First-principles data

With r²SCAN+rVV10, we obtain for H(ads) on bare Pt(111), atomic adsorption (coverage 0.94 per nm²) (remark: this method missed its lab check; the program warned about an electronic state) an adsorption energy, defined as E(adsorbate/surface) − E(surface) − E(free adsorbate) of -2.92 eV and an E$_{ads}$ (vs. ½ H$_2$) of -0.58 eV.
With ωB97M-V//r²SCAN+rVV10, we obtain for SiH$_4$/α-quartz SiO$_2$(0001) (9.7 F nm⁻²) (coverage 0.70 per nm², intact) (remark: not checked against measurements) an adsorption energy, defined as E(adsorbate/surface) − E(surface) − E(free adsorbate) of -0.18 eV.
Calculations on adsorbed WBr5 on Si-terminated tetragonal WSi2(112) with RPBE//rev-vdW-DF2 (remark: the same calculation in rev-vdW-DF2 missed its lab check) yield an energy of adsorption (negative = exothermic) of -1.75 eV and a formation energy E$_f$ with respect to solid tungsten and gaseous HBr and H$_2$ of -2.51 eV.
Calculations on Ta(CH3)3Cl2 adsorbed on Si-terminated TaSi2(10-12) with rev-vdW-DF2 (remark: this method missed its lab check) yield an energy of adsorption (negative = exothermic) of -1.25 eV and a formation energy referenced to solid Ta and gas-phase CH$_4$, HCl and H$_2$ of -0.37 eV.
Calculations on SiBrCl$_3$(ads) on TiSi$_2$(021) (C49 structure, Si termination, a < c < b) with rev-vdW-DF2 (remark: this method missed its lab check) yield an energy of adsorption (negative = exothermic) of -0.38 eV and a formation energy ΔE$_f$ with respect to gaseous HCl, SiH$_4$, HBr and H$_2$ of -3.49 eV.
With HSE06-D3//r²SCAN+rVV10, we obtain for EtOH adsorbed on bare monoclinic HfO2(001) (coverage 0.95 per nm², intact) (remark: the surface is metastable, as it has a lower form; at best metastable, as a reacted form is lower in r2SCAN+rVV10) an adsorption energy, defined as E(adsorbate/surface) − E(surface) − E(free adsorbate) of -1.77 eV.
With rev-vdW-DF2, we obtain for the CHCOH/Ru(0001) adsorption system (remark: this method missed its lab check) an energy of adsorption (negative = exothermic) of -3.66 eV and an E$_{form}$ (ref. CH$_4$(g), H$_2$O(g), H$_2$(g)) of 1.83 eV.
Calculations on NMe3 adsorbed on diamond(100)-(2×1), with one H on each dimer atom (coverage 0.99 per nm², intact) with ωB97M-V//r²SCAN+rVV10 (remark: not checked against measurements) yield an adsorption energy, defined as E(adsorbate/surface) − E(surface) − E(free adsorbate) of -0.44 eV.
Calculations on HNMe2 adsorbed on hydroxylated bixbyite Y2O3(111), with 3.1 bridging OH per nm² (coverage 0.52 per nm², intact) with HSE06-D3//r²SCAN+rVV10 (remark: not checked against measurements) yield an adsorption energy, defined as E(adsorbate/surface) − E(surface) − E(free adsorbate) of -1.19 eV.
Calculations on HCOOH on an amorphous Al$_2$O$_3$ film surface with [OH] = 7.2 nm⁻² (coverage 0.90 per nm², intact) with RPBE-D3//r²SCAN+rVV10 (remark: not checked against measurements; one small patch, and a learned potential made the glass; the surface is metastable, as it has a lower form; at best metastable, as a reacted form is lower in r2SCAN+rVV10) yield an adsorption energy, defined as E(adsorbate/surface) − E(surface) − E(free adsorbate) of -1.00 eV.
With r²SCAN+rVV10//rev-vdW-DF2, we obtain for H$_2$O* on Si-terminated tetragonal MoSi$_2$(112) with O* preadsorbed at 7.3 nm⁻² (1.24 nm² cell) (remark: the same calculation in rev-vdW-DF2 missed its lab check on clean surfaces; the surface itself rearranges; the layer rearranges into a lower form than its reference; the layer has a lower arrangement that the search missed; may include a further rebuilding of the surface) an energy of adsorption (negative = exothermic) of -0.86 eV and a change in E$_{ads}$ with respect to the pristine surface (positive = less strongly bound) of -0.30 eV.
With optB88-vdW//rev-vdW-DF2, we obtain for HI(ads) on NiSi(111) with Ni/Si termination (remark: the same calculation in rev-vdW-DF2 missed its lab check; some starts fell apart, so it may be short-lived) an energy of adsorption (negative = exothermic) of -0.42 eV.
With HSE06-D3//r²SCAN+rVV10, we obtain for SiMe3Cl adsorbed on 4H-SiC(0001), with one OH on each top Si atom (coverage 1.02 per nm², intact) (remark: not checked against measurements; an idealized termination) an adsorption energy, defined as E(adsorbate/surface) − E(surface) − E(free adsorbate) of -0.44 eV.
Calculations on CH$_4$ on Mo(110) with 7.1 preadsorbed CH$_3$ per nm² (1.12 nm² cell) with r²SCAN+rVV10//rev-vdW-DF2 (remark: the same calculation in rev-vdW-DF2 missed its lab check on clean surfaces) yield an energy of adsorption (negative = exothermic) of -0.16 eV and a change in E$_{ads}$ with respect to the pristine surface (positive = less strongly bound) of 0.00 eV.
Calculations on AlBr$_3$(ads) on Al$_3$Sc(111) with Al/Sc termination with rev-vdW-DF2 (remark: this method missed its lab check) yield an energy of adsorption (negative = exothermic) of -2.04 eV and a formation energy E$_f$ with respect to solid aluminum and gaseous HBr and H$_2$ of -5.04 eV.
Calculations on AlMe3 adsorbed on Si(100)-(2×1), with one OH and one H on each dimer, and every OH on the same side of the row (coverage 0.85 per nm², intact) with RPA+rSE@PBEsol//r²SCAN+rVV10 (remark: not checked against measurements; counts from the monomer, though the vapour can be largely dimers; at best metastable, as a reacted form is lower in r2SCAN+rVV10) yield an adsorption energy, defined as E(adsorbate/surface) − E(surface) − E(free adsorbate) of -1.28 eV.